Calculated properties

formula  symmetry  system  method  remark  surface energy per unit area [J m⁻²]
RhCuSe4  No. 10  (100) surface plane, 19.2-Å-thick slab  LDA  doubtful: it includes the strain energy of another functional's geometry  0.57
IrAg2CuAl4  No. 156  (11-20) surface plane, 4.2-Å-thick slab  PET-OMat-S (machine-learned potential)  -  1.07
CaLaSi2  No. 63  (001) surface plane, 16.4-Å-thick slab  MACE-MPA-0 (machine-learned potential)  -  0.96
rocksaline MgMoN2  -  (11-20) surface plane, 5.8-Å-thick slab  r2SCAN  -  3.35
ordered Zr0.5Ti0.5Si2  No. 51  (110) surface plane, 7.6-Å-thick slab  LDA  doubtful: it includes the strain energy of another functional's geometry  1.96
MgScIr2Ga2  P-3m1  (11-20) surface, 8.7 Å film  PBEsol  -  1.71
K2PdS2  No. 71  (100) surface plane, 5.4-Å-thick slab  MACE-MPA-0 (machine-learned potential)  -  0.68
NbMo6  No. 148  (10-10) surface plane, 3.4-Å-thick slab  MACE-MPA-0 (machine-learned potential)  -  2.73
CdZn2O3  No. 9  (010) surface plane, 10.1-Å-thick slab  SevenNet-0 (machine-learned potential)  -  0.77
Ca2LaRh  Cmcm  (110) surface, 3.7 Å film  r2SCAN+SOC  doubtful: it includes the strain energy of another functional's geometry  0.75
AuInSn  No. 216  (110) surface plane, 7.0-Å-thick slab  HSE06  doubtful: it includes the strain energy of another functional's geometry  0.60
CrIr2Pd  R-3m  (11-20) surface, 5.4 Å film  r2SCAN  -  2.64
Rh2Cu2Zn3  No. 166  (0001) surface plane, 18.1-Å-thick slab  r2SCAN  -  1.54
chalcopyrite CdSiSb2  -  (110) surface plane, 4.5-Å-thick slab  PBEsol  -  0.45
KBiSeTe  R3m  (11-20) surface, 6.6 Å film  HSE06  -  0.40
Nb6Mn5Ru  No. 71  (001) surface plane, 6.5-Å-thick slab  HISS  doubtful: it includes the strain energy of another functional's geometry  1.41